Calculated properties

Compound & Space group & Case & Functional & Remark & Result \\
\hline
2H-WSe$_2$ & #194 & H interstitial defect complexed with a H interstitial defect & HSE06 & - & trap level E$_t$ − E$_v$ (2+/0) 0.07 eV; trap depth E$_c$ − E$_t$ (2+/0) 1.38 eV \\
In1 Nb1 O4 & #12 & vacant In site & HSE06 & further charges may be stable & trap level E$_t$ − E$_v$ (2+/+) 1.08 eV; trap depth E$_c$ − E$_t$ (2+/+) 3.98 eV; trap level E$_t$ − E$_v$ (+/3-) 1.79 eV; trap depth E$_c$ − E$_t$ (+/3-) 3.26 eV \\
P1 Sb1 Sr2 Zn1 & #11 & O on the Sb site & r²SCAN+rVV10 with HSE06 band edges & - & trap level E$_t$ − E$_v$ (+/-) 0.30 eV; trap depth E$_c$ − E$_t$ (+/-) 0.69 eV \\
Li4TaNb3O12 & R3 & Ta vacancy & DD-RSH-CAM & - & trap level E$_t$ − E$_v$ (0/-) 3.05 eV; trap depth E$_c$ − E$_t$ (0/-) 3.19 eV; trap level E$_t$ − E$_v$ (-/5-) 3.26 eV; trap depth E$_c$ − E$_t$ (-/5-) 2.98 eV \\
Hg1 Se3 Zn2 & #9 & F on the Se site, 4a (0.14, 0.09, 0.4) & r²SCAN+rVV10 with HSE06 band edges & - & trap level E$_t$ − E$_v$ (+/-) 1.01 eV; trap depth E$_c$ − E$_t$ (+/-) 0.43 eV \\
Ba2 Dy1 O6 Sb1 & #225 & Si on the Sb site & HSE06 & 4f levels left out & trap level E$_t$ − E$_v$ (0/-) 1.15 eV; trap depth E$_c$ − E$_t$ (0/-) 4.49 eV \\
N4 Sr3 W1 & #31 & vacant N site, 2a (0, 0.82, 0.14) & DD-RSH-CAM & further charges may be stable & trap level E$_t$ − E$_v$ (+/0) 2.97 eV; trap depth E$_c$ − E$_t$ (+/0) 0.85 eV \\
CaMgSi$_2$O$_6$ diopside & - & N on the O site, frac. coords [0.15, 0.02, 0.0], Wyckoff symbol 8f & DD-RSH-CAM & - & trap level E$_t$ − E$_v$ (3+/2+) 1.46 eV; trap depth E$_c$ − E$_t$ (3+/2+) 7.78 eV; trap level E$_t$ − E$_v$ (0/-) 3.78 eV; trap depth E$_c$ − E$_t$ (0/-) 5.46 eV \\